## Mn2Au9Ag [P4/mmm]
r²SCAN results
remark: not the ground state
mean density of states in a window of roughly ±0.4 eV centred on EF: 0.343 states/eV per atom
degree of spin polarisation around EF: -21.98 %
maximum atom-resolved spin moment: 4.494 Bohr magnetons

## Bi3La6SbTe2 [C2/m], neutral Vac_{Bi} (site 2 of 2), 36-atom cell
MGGAC results
mean density of states in a window of roughly ±0.4 eV centred on EF: 0.436 states/eV per atom

## Co3WTi4 [P4/mmm]
HSE06 results
mean density of states in a window of roughly ±0.4 eV centred on EF: 0.642 states/eV per atom

## VTa8 [I4/mmm], Sc_{Ta} (14-fold site), 1 in 24
r²SCAN+SOC results
mean density of states in a window of roughly ±0.4 eV centred on EF: 1.367 states/eV per atom

## IrAl6Si2 [P31m], Ru substituting for Ir, 1 in 6
v2-sregTM results
remark: doubtful
mean density of states in a window of roughly ±0.4 eV centred on EF: 0.259 states/eV per atom

## Rh2Pu [Fd-3m], neutral Vac_{Pu}, 24-atom cell
MS-PBEl results
mean density of states in a window of roughly ±0.4 eV centred on EF: 2.096 states/eV per atom
degree of spin polarisation around EF: 78.92 %
total spin magnetic moment of the cell: 31.21 Bohr magnetons
maximum atom-resolved spin moment: 4.997 Bohr magnetons

## Sc3RhIn3Sn2 [P31m], neutral Rh-on-Sc antisite, 27-atom cell
r²SCAN results
mean density of states in a window of roughly ±0.4 eV centred on EF: 0.370 states/eV per atom

## YLaSr2O8 [Cm]
r²SCAN results
mean density of states in a window of roughly ±0.4 eV centred on EF: 0.860 states/eV per atom
polycrystalline shear modulus in the Voigt-Reuss-Hill approximation: 24.39 GPa
Young's modulus (Voigt–Reuss–Hill average): 66.28 GPa
highest phonon frequency at q = 0 for the cell used in the calculation: 1040 cm-1
mixing enthalpy with respect to C2/m SrLaO4 and C2/m SrYO4: 5.995 meV per atom
Poisson's ratio from the Hill-averaged bulk and shear moduli: 0.359

## Y2NbFeSi2 [P-4m2]
HSE06 results
mean density of states in a window of roughly ±0.4 eV centred on EF: 0.497 states/eV per atom
degree of spin polarisation around EF: 4.14 %
maximum atom-resolved spin moment: 3.217 Bohr magnetons

## Ga5Zr3 [Cmcm], Na_{Zr} (9-fold site), 1 in 12
r²SCAN+SOC results
mean density of states in a window of roughly ±0.4 eV centred on EF: 0.377 states/eV per atom

## AlAgMo3Nb3 [R3], neutral Nb_{Mo}, 32-atom cell
vdW-DF2 results
mean density of states in a window of roughly ±0.4 eV centred on EF: 1.083 states/eV per atom

## Ca2CuN2 [I4/mmm], Cd substituting for Cu, 1 in 9
r²SCAN+SOC results
mean density of states in a window of roughly ±0.4 eV centred on EF: 0.566 states/eV per atom

## Ni4PtPd4Co4 [I4/m]
optPBE-vdW results
mean density of states in a window of roughly ±0.4 eV centred on EF: 1.219 states/eV per atom
degree of spin polarisation around EF: -63.72 %
maximum atom-resolved spin moment: 1.834 Bohr magnetons

## Nb9Te16Se2 [Cm], middle pair
SCAN+rVV10 results
mean density of states in a window of roughly ±0.4 eV centred on EF: 0.436 states/eV per atom

## PdMg11Ca [C2/m]
optB86b-vdW results
mean density of states in a window of roughly ±0.4 eV centred on EF: 0.490 states/eV per atom

## Ti4NbGa3 [I4/mmm]
SCAN+rVV10 results
mean density of states in a window of roughly ±0.4 eV centred on EF: 0.555 states/eV per atom

## Al5Mn2 [R-3m], Cr_{Mn}, 1 in 8
LDA results
mean density of states in a window of roughly ±0.4 eV centred on EF: 0.542 states/eV per atom

## Ni2TiZrSi2 [Amm2]
BLYP results
mean density of states in a window of roughly ±0.4 eV centred on EF: 0.681 states/eV per atom

## Ga2CaSr2Ge2 [Immm], neutral Vac_{Ca}, 35-atom cell
r²SCAN results
mean density of states in a window of roughly ±0.4 eV centred on EF: 0.243 states/eV per atom

## Al3Fe2Si [Fd-3m], As_{Al}, 1 in 12
LDA results
mean density of states in a window of roughly ±0.4 eV centred on EF: 0.570 states/eV per atom

## alpha-diplatinum silicide
HSE06 results
mean density of states in a window of roughly ±0.4 eV centred on EF: 0.212 states/eV per atom

## FePd2Au [P4/mmm]
LDA results
mean density of states in a window of roughly ±0.4 eV centred on EF: 0.709 states/eV per atom
degree of spin polarisation around EF: -53.85 %
maximum atom-resolved spin moment: 2.965 Bohr magnetons

## Zn2WTi3 [P4/mmm], Hg_{Zn}, 1 in 8
SG4 results
mean density of states in a window of roughly ±0.4 eV centred on EF: 0.887 states/eV per atom

## Al3NiTi12 [P4/mmm], neutral Vac_{Ti} (site 4 of 5), 32-atom cell
HSEsol results
mean density of states in a window of roughly ±0.4 eV centred on EF: 0.865 states/eV per atom

## TaZr3Ca4N8 [R-3m], W_{Zr}, 1 in 6
BEEF-vdW results
mean density of states in a window of roughly ±0.4 eV centred on EF: 0.217 states/eV per atom

## YB4 [P4/mbm], O substituting for B (site 1 of 3), 1 in 32
HSE06 results
mean density of states in a window of roughly ±0.4 eV centred on EF: 0.118 states/eV per atom

## Mg2RuPt9 [P4/mmm]
GGA-PBEsol results
mean density of states in a window of roughly ±0.4 eV centred on EF: 0.960 states/eV per atom

## Pt7Ag5 [P2/m]
r²SCAN+SOC results
mean density of states in a window of roughly ±0.4 eV centred on EF: 0.761 states/eV per atom

## GaCu2Y3Mg3 [P31m], neutral Vac_{Cu}, 27-atom cell
LDA results
mean density of states in a window of roughly ±0.4 eV centred on EF: 0.774 states/eV per atom

## IrTa [Pmma], Pt_{Ta} (site 2 of 2), 1 in 12
SG4 results
mean density of states in a window of roughly ±0.4 eV centred on EF: 0.699 states/eV per atom

## Pt4ScMgSi2 [Amm2]
HSE06 results
mean density of states in a window of roughly ±0.4 eV centred on EF: 0.226 states/eV per atom

## InNaGe [F-43m], Hg_{Na}, 1 in 8
GGA-PBEsol results
mean density of states in a window of roughly ±0.4 eV centred on EF: 0.193 states/eV per atom